gas-phase reaction Si(SiH3)(OMe)3 → Si(SiH3)(OMe)2 + OMe | a collision-limit estimate on PBE0-D3(BJ) (remark: not checked against measurements) | upper bound on log10(k∞/s⁻¹) at 200 °C: -31.3 | upper bound on log10(k∞/s⁻¹) at 300 °C: -22.5 | upper bound on log10(k∞/s⁻¹) at 400 °C: -16.2
OH-terminated m-HfO2(-111) (terminal OH: 2.3 nm⁻², bridging OH: 2.3 nm⁻²), F atom (bonded to S, and to Hf of the surface) of intact adsorbed SF6, at a coverage of 0.76/nm² | r2SCAN ΔSCF on r2SCAN+rVV10 geometries (remark: its lab check passed, but had no case like this; less sure, as electrons probably drifted into a level that the hole pulls down) | F 1s XPS peak position on a binding-energy scale zeroed at the adsorbate-free surface's vacuum level and calibrated with one measured line: 693.84 eV
titanium (Ti) (P6_3/mmc), random distribution of interstitial hydrogen, 3.1 for every 100 atomic sites of the perfect crystal | r2SCAN on PBEsol geometries | approximate Ti share of the projected DOS at the Fermi level: 100 % | approximate H share of the projected DOS at the Fermi level: 0.0 %
(Ga + Cl)-doped rutile TiO2 (8-f.u. cell, 2 Ti replaced with Ga, 2 O replaced with Cl), lowest-energy configuration in the search, zero-stress geometry, symmetry Cm, a ≤ b along the parent rutile axes | PBEsol (remark: not checked against measurements; undoped rutile TiO2 comes out much too soft; includes local shifts around the defects) | average a-axis polar displacement of titanium atoms: 0.072 angstrom | mean polar displacement Δ_Ti along b: 0.072 angstrom | site-averaged Ti polar displacement δc: 0.050 angstrom
NiAl (Pm-3m), step along [1-10] on the (110) surface, unreconstructed, one layer high, from the vicinal (5 5 -1) surface with terraces 14.3 Å wide, lowest-energy edge termination in PBEsol at midway chemical potentials, whose least coordinated atom is Al with 7 neighbours, with 0.5 more Al atoms per period than the crystal and its terraces would have, for the Ni atom with 11 neighbours within 2.98 Å | PBEsol | outward displacement from the bulk position normal to the vicinal surface: -0.01 angstrom | average change from bulk in the lengths of bonds to neighboring atoms: -0.3 % | εd − EF (occupied states only): -2.16 eV
free-standing wurtzite (P6_3mc) AlN(10-10) slab with 6 cation layers, 2×1 in-plane cell, uptake of 3 H2O per face per 31 Å² | r2SCAN+rVV10 (remark: not checked against measurements) | average metal–nitrogen bond distance for surface N bonded to 4 cations: 1.90 angstrom | mean Bader charge of 4-coordinate nitrogen at the surface: -2.41 e | average metal–NH2 bond length of surface μ_1-NH2: 1.79 angstrom | average net charge from Bader analysis of surface NH2 coordinated to 1 metal center: -0.78 e | average QTAIM charge of surface NH3 without cation coordination: 0.03 e | average metal–oxygen bond distance for surface O bonded to 3 cations: 1.82 angstrom
amorphous ZrO2, one N2 molecule, at one cell's lowest site, centred 2.21 Å from the nearest atom of the undisturbed glass, closest contact N to O 2.24 Å | r2SCAN on r2SCAN+rVV10 geometries (remark: not checked against measurements; a learned potential made the glass; for the intact gas, which may also react with the glass) | dissolution energy (referenced to the free gas, negative if favorable): 1.46 eV
gas-phase reaction BMe2(acac) → BMe2 + acac, acac: acetylacetonato | CCSD(T)//PBE0-D3(BJ) (remark: not checked against measurements) | reaction enthalpy for bond cleavage at 298 K: 548.7 kJ/mol
tetragonal (P42/nmc) HfO2 with Zr on 50% of the cation sites, with the dopants filling adjacent cation planes in turn, normal to the polar phase's b axis, stress-free, Hf16Zr16O64 cell | PBEsol (remark: the same calculation in r2SCAN+rVV10 missed its lab check) | energy relative to the polar orthorhombic Pca2_1 phase: 50.9 meV per formula unit
freestanding (11-20)-oriented α-Al2O3 (corundum structure, R-3c) film 6 cation layers thick, orientation given for a 4.8 × 4.8 × 13.0 Å bulk cell, each surface carrying 2 adsorbed H2O per 36 Å² | one-shot HSE06 on r2SCAN+rVV10 orbitals and geometries (remark: the same calculation in r2SCAN+rVV10 missed its lab check) | surface formation energy (mean of both faces, relative to the crystal and free H2O at 0 K): 0.5 J m⁻² | average adsorption energy E_ads per H2O molecule, referenced to the clean slab (negative if favourable): -1.825 eV
alpha-quartz SiO2 (P3221), interstitial Pt, net spin 1 μB at charge +1 and 0 μB at charge 0 | HISS (remark: this method missed its lab check) | (+1/0) thermodynamic transition level above the valence band edge: 4.59 eV | (+1/0) thermodynamic transition level below the conduction band edge: 4.38 eV
e + SiF4(NH3) → F + SiF3(NH3)+ + 2e (dissociative ionization, gas phase) | B2GP-PLYP-D3(BJ)//ωB97X-D3(BJ) (remark: not checked against measurements) | Eth (thermochemical, 0 K): 12.25 eV
amorphous In-Ga-Zn oxide (In:Ga:Zn = 1:1:2), Zn atom (bonded to 4 O; 3.82 Å from the defect) at interstitial H (charge -1; as H on metal; nearest metals Zn at 1.7 Å, Zn at 1.7 Å, Zn at 2.7 Å, In at 2.9 Å and Zn at 3.0 Å) | HSE06 on r2SCAN geometries (remark: such values missed their lab check; a learned potential made the glass; usually not the lowest form at this charge) | zinc-67 quadrupolar coupling C_Q: 18.3 MHz
OH⁻-mediated Si–Sn bond scission in the SiGeSn model cluster SiF3-SnH3 in water, with 3 extra explicit water molecules and 1 M etchant, via an associative route | LC-ωPBE-D3(BJ)/SMD//B3LYP-D4 (remark: this method missed its lab check; in ωB97M-V/SMD it lies below a neighboring minimum, so is no barrier from that side) | TS4 Gibbs energy ΔG referenced to the separate reactants at 25 °C (transfer of hydrogen): -53.4 kJ/mol
Ni-terminated (100) surface of δ-phase Ni2Si with adsorbed P atoms (lattice axes b < a < c), 1.05 nm² surface supercell | rev-vdW-DF2 | Φ(θ = 7.6 nm⁻²): 5.11 eV | mean atoms-in-molecules (Bader) net charge per adsorbate at 7.6 per square nanometre: -0.18 e | Φ(θ = 9.6 nm⁻²): 5.18 eV | mean atoms-in-molecules (Bader) net charge per adsorbate at 9.6 per square nanometre: -0.12 e | Φ(θ = 13.4 nm⁻²): 4.88 eV | mean atoms-in-molecules (Bader) net charge per adsorbate at 13.4 per square nanometre: -0.12 e
Y–O bond cleavage in YF2(H2O)-OY(OH)2(H2O) (a cluster model of Y2O3) by F⁻ in aqueous solution, 3 extra explicit H2O, [etchant] = 1 M, incoming ligand coordinates to the metal first | LC-ωPBE-D3(BJ)/SMD//B3LYP-D4 (remark: this method missed its lab check; includes the metal's uptake of water; the metal may hold too few waters; forms with a further bridge, which can be much lower, were left out) | ΔGRC relative to isolated reactants (T = 25 °C): -55.3 kJ/mol | ΔG of TS1 for Y-F bond formation at 25 °C with respect to the separate reactants: -29.8 kJ/mol | free energy of intermediate 1 (bond not yet cleaved, new ligand other than water bound to the metal) at 25 °C with respect to the separated reactants: -70.9 kJ/mol | G(TS2, 2 H transfers) − G(separated reactants) at 25 °C: -33.0 kJ/mol | Gibbs energy of the 2nd intermediate with respect to the infinitely separated reactants at 25 °C (bond retained, new group other than water coordinated to the metal): -34.5 kJ/mol | Gibbs energy ΔG of the Y–O bond-breaking transition state TS3 at 25 °C referenced to infinitely separated reactants: -27.4 kJ/mol
gaseous P(OEt)2, name: diethoxophosphorus | binary-encounter-Bethe (BEB) theory on Hartree-Fock orbitals with an ωB97M-V threshold (remark: not checked against measurements) | peak total electron-impact ionisation cross-section: 16.3 Å² | electron impact energy at maximum σ_ion: 80 eV
zinc-blende GeSi (F-43m), Rh on Si's site, with the pure elements as reservoirs | HSE06 (remark: a hybrid suits this metal reservoir poorly; not checked against measurements) | defect formation energy E^f for a mid-gap Fermi level: 0.74 eV | defect charge state q (EF at midgap): 0.00 e | defect formation energy at the valence band maximum (q = +1): 0.36 eV | defect formation energy at the valence band maximum (q = 0): 0.74 eV | defect formation energy at the valence band maximum (q = -1): 1.53 eV
SiH adsorbed on Si-terminated TiSi(210) (axes b < c < a) | rev-vdW-DF2 | Bader charge on the adsorbate (net): -0.36 e | change in work function due to adsorption of one adsorbate per 0.97 nm²: 0.09 eV | highest adsorbate normal-mode frequency (harmonic approximation): 1699 cm-1
Cu (fcc) sigma-9 (114)[1-10] symmetric tilt boundary containing Co, 1.08 nm² per solute atom | r2SCAN (remark: not checked against measurements) | solute energy at the most stable free-surface site on either side of the fracture, relative to substitutional solution in bulk Cu (negative = segregates): 0.05 eV
H2 on I-precovered Ru(0001) (5.9 I/nm²), 1.02 nm² surface supercell | rev-vdW-DF2 | d(H_ads–Ru_surf), shortest: 1.77 angstrom | intramolecular H–H bond length of the adsorbed species: 0.89 angstrom
In-site Cu complexed with added H near the boundary between amorphous Al2O3 and the (001) face of bixbyite In2O3, depth into In2O3 (bixbyite) from interface 1: 3.7 Å | TASK (remark: one site in one model; the same calculation in HSE06 missed its lab check) | thermodynamic charge transition level ε(+1/0) above the valence-band maximum of bixbyite In2O3: 0.83 eV
a-In-Ga-O (cation ratio In:Ga = 1:1), Ga atom (bonded to 4 O; 2.92 Å from the defect) at interstitial H (charge -1; as a hydroxyl; nearest metals Ga at 2.4 Å, In at 2.6 Å, Ga at 2.9 Å, Ga at 3.0 Å and Ga at 3.1 Å) | r2SCAN (remark: not checked against measurements; a learned potential made the glass; metals trap two of the electrons, and in HSE06 such forms are almost never as stable as charge +1; includes a lasting rearrangement of the glass; without the cell's charged background, about 0.2 eV higher per unit of positive charge; with the core hole its sign may differ) | Ga 1s BE shift (initial state only) vs. mean Ga BE of the defect-free film: 0.10 eV | initial-state Ga 1s core-level binding energy shift relative to the same atom in the defect-free structure: 0.04 eV
clean Si-Co-Si trilayer-terminated CoSi2(111), C atom (in C2H8NSi; bonded to 3 H and N; one of 2 alike) of reacted SiH3(NMe2) (split into C2H8NSi (on Co and Si) and H (on Co and Si)), at a coverage of 0.91/nm² | r2SCAN on r2SCAN+rVV10 geometries (remark: other products may be lower) | Bader charge on C in the ground state: 0.24 e | final-state Bader charge of C, including the core-hole charge: -0.80 e | increase in the adsorbate's Bader electron population with the core hole (an overestimate of the charge transfer): 0.46